Calculated properties

With r2SCAN, we obtain for B2CSe (space group I-42d) an electron effective mass of 0.34 electron masses. Calculations on KTlAu4Nb2S8 (space group Pm, monoclinic) with vdW-DF-C09 (remark: doubtful) yield an electron effective mass of 0.69 electron masses. With LDA, we obtain for AlIn2GaTe2SeS (space group Cm, monoclinic) an electron effective mass of 0.31 electron masses. Calculations on KLi2Sb (space group R-3m, rhombohedral) with PBEsol yield an electron effective mass of 0.19 electron masses. Calculations on BiNbO4 (bismuth orthoniobate) (space group Cmc21, orthorhombic) with TASK (remark: doubtful) yield an electron effective mass of 1.01 electron masses. Calculations on Rb2AsPS4 (space group P1, triclinic) with PBEsol (remark: doubtful) yield an electron effective mass of 1.58 electron masses. With r2SCAN+D3(BJ), we obtain for Mo3S4SeTe (space group Cm, monoclinic) an electron effective mass of 0.64 electron masses. With r2SCAN, we obtain for MgCd2BiClI2 (space group Pm, monoclinic) an electron effective mass of 0.15 electron masses. Calculations on HgI2Br (space group P1) with rVV10 yield an electron effective mass of 0.40 electron masses. Calculations on MgAg2SiSSe3 (space group Cm, monoclinic) with r2SCAN yield an electron effective mass of 0.19 electron masses. With PBEsol, we obtain for Ba2Y2O5 (space group C2/m, monoclinic) an electron effective mass of 0.69 electron masses. With HSE06, we obtain for CuBiHfS4 (space group Imma, orthorhombic) an electron effective mass of 0.41 electron masses.